{"formula": "lanthanum niobate", "sg": "No. 88", "xc": "r2SCAN", "axial strain ε_a (%) at a volume strain of 1%": 0.26, "Δc/c (%) per 1% ΔV/V": 0.47}